Computed values

When an O vacancy with added NH near the interface of amorphous HfO2 on amorphous In2O3 (0.6 Å into the amorphous In2O3 from interface 1) is calculated with hybrid DFT (HSE06) (remark: one site in one model; this method missed its lab check), the isotropic 17O hyperfine splitting constant of the atom bearing the most spin density, in the +1 charge state is -48.9 MHz.

When a V_Ga–H complex near the a-SiO2/a-InGaZnO4 interface (2.6 Å into the amorphous InGaZnO4 from interface 1) is calculated with hybrid DFT (HSE06) (remark: one site in one model; this method missed its lab check), the isotropic 17O hyperfine splitting constant of the atom bearing the most spin density, in the +1 charge state is -53.1 MHz.